{"compound": "PbCu7W8O32", "space_group": "P1", "method": "r2SCAN+U", "ΔHf [eV per atom]": -1.75}